We ran HISS+SOC on the (010) surface of Cs2Al2P2S (C2/m) (9.9 Å film) and found that its ionization energy is 4.25 eV.
We ran LDA on a (110)-oriented surface of Ga2AlN3 (gallium aluminum nitride) (C222_1, #20) (12.7-Å-thick slab) and found that its ionization energy is 6.03 eV.
We ran rVV10 on a (001)-oriented surface of NaGaAs (sodium gallium arsenide) (C2/m, #12) (7.1-Å-thick slab) and found that its ionization energy is 3.38 eV.
When a (11-20)-oriented surface of LaLuO3 (lanthanum lutetium oxide) (P3m1, #156) (5.6-Å-thick slab) is calculated with PBEsol, the ionization energy is 3.95 eV.
We ran r2SCAN on a (10-10)-oriented surface of Rb2KRhCl6 (rubidium potassium rhodium chloride) (P-3m1, #164) (12.1-Å-thick slab) and found that its ionization energy is 5.52 eV.
When the (100) surface of TlHBr2 (I4/mcm) (7.3 Å film) is calculated with r2SCAN, the ionization energy is 6.33 eV.
When a (110)-oriented surface of SrHN (I4mm, #107) (15.9-Å-thick slab) is calculated with HSE06, the ionization energy is 2.89 eV.
We ran LDA on the (110) surface of Si4C3Ge (Pmc21) (8.6 Å film) and found that its ionization energy is 5.49 eV.
We ran r2SCAN+D3(BJ) on a two-dimensional structure of GeSbTe (Pnna, #52) (N = 2 layers) and found that its ionization energy is 5.19 eV.
When a two-dimensional structure of NiO2 (nickel oxide) is calculated with optB88-vdW, the ionization energy is 8.78 eV.
When a (010) film of AgAlTe2 (about 9 Å thick ({110} on the underlying cubic axes), with S for the outermost Te) is calculated with HSE06, the ionization energy is 6.41 eV.
When a neutral fluorine vacancy (V_{F}) (site 1 of 3) in a sheet of In3SeF7 (calculated in a cell of 33 atoms) is calculated with HSE06 (remark: doubtful), the ionization energy is 4.47 eV.
We ran PBEsol on a (100)-oriented surface of NaBaAgSnSe4 (I-4, #82) (3.7-Å-thick slab) and found that its ionization energy is 5.84 eV.
When a thin film exposing the (010) face of Cs2Se (cesium selenide) (with a thickness of about 10 Å) is calculated with HSE06, the ionization energy is 3.10 eV.
When a (010)-oriented surface of Li5ReN4 (lithium rhenium nitride) (Pmmn, #59) (6.7-Å-thick slab) is calculated with MS-PBEl, the ionization energy is 3.87 eV.
When a (001)-oriented surface of CsAgCl2 (cesium silver chloride) (Cmcm, #63) (8.3-Å-thick slab) is calculated with r2SCAN, the ionization energy is 5.64 eV.
We ran HSE12s on a (010)-oriented surface of W2NiB2 (tungsten nickel boride) (Immm, #71) (4.5-Å-thick slab) and found that its ionization energy is 5.19 eV.
When a (110)-oriented surface of Cs2KRhF6 (cesium potassium rhodium fluoride) (Fm-3m, #225) (12.7-Å-thick slab) is calculated with vdW-DF3-opt2, the ionization energy is 4.52 eV.
We ran r2SCAN+D3(BJ)-ATM on the (010) surface of CaYO2Cl (C2/m) (7.9 Å film) and found that its ionization energy is 5.39 eV.
We ran HISS+SOC on a two-dimensional structure of In2HfSe3 (indium hafnium selenide) (P2_1/m, #11) (1-layer slab) and found that its ionization energy is 4.61 eV.
When the (010) surface of Be2HgZnS4 (Cm) (9.2 Å film) is calculated with HSEsol, the ionization energy is 6.51 eV.
When a (11-20)-oriented surface of CaHgO2 (calcium mercury oxide) (P6_3/mmc, #194) (5.3-Å-thick slab) is calculated with r2SCAN+D3(BJ)-ATM, the ionization energy is 4.69 eV.
We ran mTASK on a (100)-oriented surface of In3Al2P4As (C2, #5) (18.2-Å-thick slab) and found that its ionization energy is 4.51 eV.
When a (110)-oriented surface of Rb2Te5 (rubidium telluride) (C2/m, #12) (20.2-Å-thick slab) is calculated with rMS-RPBEl, the ionization energy is 3.45 eV.